outward diffusion of C at the Ta(110) surface (1.6 C atoms/nm², from its most stable site 2.15 to 4.3 Å deep to that up to 2.15 Å deep) was studied in BEEF-vdW on rescaled rev-vdW-DF2 geometries, where its overall electronic energy barrier (w/o ZPVE) equals 1.93 eV.
rutile TiO2 with 2 Sc for Ti and 2 Cl for O in 8 formula units (lowest arrangement found, stress-free, space group Imma, the ideal rutile cell's axes a ≤ b) was studied in PBEsol on r2SCAN+rVV10 geometries (remark: not checked against measurements), where its average oxygen Born charge along a equals -2.83 e, its mean oxygen dynamical effective charge along the b axis equals -2.83 e, its avg. O Born effective charge (BEC, cc component) equals -3.36 e, its average chlorine Born charge along a equals -1.31 e, its mean chlorine dynamical effective charge along the b axis equals -1.31 e and its avg. Cl Born effective charge (BEC, cc component) equals -1.56 e.
Within rev-vdW-DF2, HF adsorbate on a clean TiSi2(001) substrate (C54 phase) (not dissociated, surface concentration 0.64E14 cm-2) (remark: not checked against measurements; the thin slab distorts; the surface is metastable, as it has a lower form) is found to have an energy of adsorption, negative when adsorption is favorable of -0.64 eV.
Within DFT-r2SCAN, the 60° perfect dislocation in boron monophosphide (space group F-43m, No. 216) (Burgers vector 1/2⟨110⟩, line along ⟨110⟩, glide plane (111), core structure: glide set, with a 5/7 ring and a single period, dipole array with cores 16 Å apart) (remark: not checked against measurements) is found to have a pre-logarithmic factor of the dislocation elastic energy of 0.971 eV/Å and an average excess volume per unit length of the B-core and P-core dislocations of 2.1 Å³/Å.
Within r2SCAN+rVV10//rev-vdW-DF2, Mo((CH3)3CN)(N(CH3)2) adsorbed on Si-terminated hexagonal MoSi2(10-11) (remark: the same calculation in rev-vdW-DF2 missed its lab check) is found to have a ΔE_form (ref. Mo(s), CH4(g), NH3(g), H2(g)) of 3.81 eV.
GaN (P63mc) with Si on 2.08% of the N sites (9.2×10²⁰ cm⁻³) (periodic array of neutral dopants, at the undoped r2SCAN lattice, no spin-orbit coupling) was studied in LAK on r2SCAN geometries (remark: not checked against measurements), where its shift of the conduction band minimum on doping, referenced to the host atomic cores equals 0.102 eV, its retained spectral weight at the conduction band minimum (CBM) equals 94 %, its CBM weight on Si equals 0.7 % and its conduction band edge spin splitting (minority minus majority) equals 0.013 eV.
The oxygen-oxygen pair (O(i)–O(i)) in monoclinic hafnium(IV) oxide (space group P21/c, No. 14) (charge -1, spin 1/2, about C1 symmetry, nucleus: O with 3 Hf at 2.04 to 2.11 Å, 2.52 Å from the atom with the most spin) was studied in DD-PBE0 on HSE06 geometries (remark: this charge is never the stable one), where its ¹⁷O A_iso equals -8.63 MHz, its uniaxial hyperfine constant b of the oxygen-17 nucleus (A∥ = a + 2b) equals -5.25 MHz, its e²qQ/h for ¹⁷O equals 1.17 MHz and its Voronoi spin population of the atom equals 0.029 electrons.
Si_db (back-bonded to two Si and one O) in the vicinity of the interface of HfO2/SiO2 on a Si(001) substrate (model no. 2) (0.6 Å into the silicon from its lower (001) interface with SiO2 (interface 4)) was studied in DFT-HSE06 (remark: one site in one model; this method missed its lab check), where its 29Si isotropic hyperfine interaction at the main spin-bearing atom, charge state 0 equals -461.4 MHz.
Within r2SCAN + a wind-force scattering model, the exchange of a host Al atom with a neighboring Al vacancy in Al4Ca (space group I4/mmm, No. 139) (2.55 Å hop from the Al 4e site to a symmetry-equivalent site, Δr = (0, 0, 0.23) in fractional coordinates) (remark: this method missed its lab check; the scattering model may not suit this case) is found to have a wind effective valence times resistivity, K, with the current parallel to the atomic jump (negative sign for a wind force along the electron flow) of -227 μΩ cm.
the amorphous phase of In-Ga-Zn-O with 4:2:3 cation stoichiometry (quenched structure 3, no defects) was studied in r2SCAN ΔSCF (remark: such values missed their lab check; a learned potential made the glass), where its shift in the average binding-energy separation (O 1s minus In 3d) with respect to crystalline In2O3 equals 0.15 eV, its change in the mean core-level separation Eb(O 1s) − Eb(Ga 2p) compared with the β-Ga2O3 crystal equals -0.22 eV and its shift in the average binding-energy separation (O 1s minus Zn 2p) with respect to crystalline ZnO equals -0.24 eV.
Within RPBE//rev-vdW-DF2, ring-opening reaction of cyclo[CCCCH(O)CHCH]* to adsorbed CCHCHCH(O)CC over Mo(321) (remark: not checked against measurements) is found to have a surface reaction energy ΔE, each adsorbate in its own cell of -0.49 eV.
Within ωB97M-V//ωB97X-D3(BJ), the N2⁺ + Ni(CO)2 + 2e⁻ fragmentation channel of gas-phase Ni(CO)2(N2) under electron impact (remark: not checked against measurements) is found to have a thermochemical reaction threshold ΔE(0 K) of 16.46 eV.
Within ωB97M-V//ωB97X-D3(BJ), the gas-phase dissociative electron attachment e⁻ + TaCl5(NHMe2) → TaCl4(NHMe2) + Cl⁻ (remark: not checked against measurements) is found to have a thermochemical reaction threshold ΔE(0 K) of -0.03 eV.
Within r2SCAN ΔSCF, an In atom (neighbours O at 2.04, 2.06, 2.13, 2.15 and 2.27 Å; nearest metal In at 3.17 Å; 2.32 Å from the defect) at interstitial H (charge +1; as a hydroxyl; nearest metals In at 2.3 Å, In at 2.5 Å, In at 2.6 Å, Ga at 2.6 Å and In at 3.2 Å) in amorphous phase of In-Ga-Zn-O with 5:1:3 cation stoichiometry (remark: not checked against measurements; a learned potential made the glass; without the cell's charged background, about 0.2 eV higher per unit of positive charge) is found to have an indium 3d core-level binding energy minus its mean value in the film without defects of 0.35 eV.
CH3(ads) on Al3Sc(111) with Al/Sc termination was studied in detailed balance with unit sticking on RPBE//rev-vdW-DF2 (remark: the same calculation in rev-vdW-DF2 missed its lab check on binding energies), where its log10(k_des/s⁻¹) at 200 °C equals -0.2, its log10(k_des/s⁻¹) at 300 °C equals 2.7 and its log10(k_des/s⁻¹) at 400 °C equals 4.6.
The reaction HfCl4 → HfCl3* + Cl* at a full inhibitor layer of C6H6 (bound by C6H6 → C6H6*; 2.5 per nm²) on clean ruthenium (0001) surface (1.57 nm² supercell) was studied in optB88-vdW//r2SCAN+rVV10 (remark: not checked against measurements; the inhibitors move aside, over an unknown barrier), where its ETS relative to the separated reactants equals 0.43 eV, its ETS − EIS, with the adsorbed state as initial state (IS) equals 1.03 eV, its ΔETS, inhibited minus uninhibited surface, each at its best site equals 2.68 eV and its reaction energy with the products still adsorbed, referenced to the separated reactants equals 0.04 eV.
Within DD-r2SCAN, nitrogen in an interstitial position (N(i)) in α-quartz silicon(IV) oxide (total magnetization (μB): 1 for q = -2, 0 for q = -3, metastable minimum for q = -2) (remark: one charge is never the lowest (negative U); an unsure charge correction; such values missed their lab check) is found to have an E_rel (q = -2, from the q = -3 geometry) of 2.05 eV and an E_rel (q = -3, from the q = -2 geometry) of 2.66 eV.
Within r2SCAN+rVV10, Al-substituted rutile TiO2 (16-f.u. supercell, 2 Al_Ti, 1 oxygen vacancy) (lowest-energy config. found, fully strained (100) epi film on RuO2, SG P1, ideal rutile a, b, c axes) (remark: not checked against measurements; the rutile cell can't hold a distortion that may lower it) is found to have a cell length a of 4.503 Å, a b of 4.466 Å, a c of 3.106 Å, a formula unit volume Vfu of 31.23 Å³ and a greatest deviation of any interaxial angle from 90° of 0.9 degrees.
The reaction Si3H8(g) + H* → SiH3* + Si2H6(g) (exchange with a surface group; the molecule's Si atom gives one of its own H atoms to the leaving group, and takes the surface's) at a surface Si atom at a step's edge on H-covered Si(001)-2×1 with unrebonded SB steps (4.73 nm² cell) was studied in transition-state theory on rev-vdW-DF2//r2SCAN+rVV10 (remark: not checked against measurements), where its log10[k(800 °C)/s⁻¹], starting from the adsorbed state equals 5.5 and its log10[k(1000 °C)/s⁻¹], starting from the adsorbed state equals 6.6.
Within BEEF-vdW on rescaled rev-vdW-DF2 geometries, F at a subsurface interstitial site of Si-terminated Mo3Si(110) (most stable subsurface site at depths of 2.15 to 4.3 Å, 1.5 F per nm²) (remark: the same calculation in rev-vdW-DF2 missed its lab check on pure metals) is found to have a ΔE_abs = E(host + F) + ½ E(H2, gas) − E(host) − E(HF, gas) of 4.35 eV and an energy relative to the adsorbed state F* of 5.51 eV.
Within DFT-r2SCAN, an O atom (bonded to 2 Ga and 1 Zn; 2.87 Å from the defect) at an O vacancy holding one H (charge -1; as H on metal; the missing O was bonded to 1 Ga and 2 Zn; nearest metals Zn at 1.3 Å, Zn at 1.6 Å, Ga at 1.7 Å, In at 3.1 Å and Zn at 3.5 Å) in amorphous InGaZnO4 of low density (5.24 g/cm³) (remark: not checked against measurements; a learned potential made the glass; metals trap two of the electrons, and in HSE06 such forms are almost never as stable as charge +1; without the cell's charged background, about 0.2 eV higher per unit of positive charge; with the core hole its sign may differ) is found to have an O 1s binding energy shift without final-state effects, relative to the O average in the defect-free film of -0.14 eV and an O 1s binding energy shift without final-state effects, relative to the same atom in the absence of the defect of -0.04 eV.
Interstitial Al in Pb2ZrTiO6 (space group R3m) was studied in DFT-HSE06 (remark: a lower state may be missing; a charge may not be stable; this method missed its lab check on levels), where its emission bandwidth at 300 K for hole capture by a center of charge +2 equals 0.68 eV.
gaseous TaH2F3 (name: trifluorodihydridotantalum) was studied in r2SCAN-D4//ωB97X-D3(BJ) (remark: not checked against measurements), where its vertical ionisation energy (VIE) equals 11.55 eV, its adiabatic ionization potential with rearrangement of the cation equals 8.94 eV, its electron affinity (vertical) equals 0.54 eV, its AEA equals 1.21 eV and its E(neutral) − E(anion) at the anion's equilibrium geometry equals 2.25 eV.
Within r2SCAN with HSE06 band edges, silicon-site silver (Ag(Si)) in GeSi3 (space group P-4m2, No. 115) (ordered alloy, host site 2g (neighbors: 2 × Si, 2 × Ge, ⟨d⟩ = 2.38 Å)) (remark: a further charge may be stable; this method missed its lab check) is found to have a maximum stable charge state, q_max of 0.00 e and a lowest charge state that is stable of -1 e.